Computed values

vdW-DF2 run on AlMe2(OiPr) adsorbed on bare cubic TaN(100), distorted, molecular adsorption, coverage 0.65 nm⁻² (remark: the thin slab distorts; the surface is metastable, as it has a lower form) finished: length of the shortest adsorbate-to-surface O-Ta bond = 2.18 Å